First-principles data

amorphous InGaZnO4 (a-InGaZnO4), O atom (neighbours Ga at 1.90 Å (which has 3 O), Ga at 1.94 Å (4 O), Zn at 2.12 Å (3 O), In at 2.27 Å (6 O); 2.58 Å from the defect) at an O vacancy holding two H (charge 0; as two H on metals; the missing O was bonded to 2 Ga and 1 Zn; nearest metals Ga at 1.7 Å, Ga at 1.9 Å, Zn at 2.0 Å, Zn at 3.8 Å and In at 3.9 Å) by LAK ΔSCF on r²SCAN geometries (remark: not checked against measurements; a learned potential made the glass) -> core-level O 1s binding-energy shift (relative to its element's mean in the defect-free film) 0.65 eV